Simulation summary

According to hybrid DFT (HSE06), Ni substituting for Cu (5-fold site) in Sr2AgCu3P4 (C222) (1 in 9) has a N(E) within ~0.4 eV of E_F of 0.291 states/eV per atom.

At the DFT (r2SCAN) level, Ba₂AgZn₃ (Fmmm) shows a N(E) within ~0.4 eV of E_F of 0.699 states/eV per atom.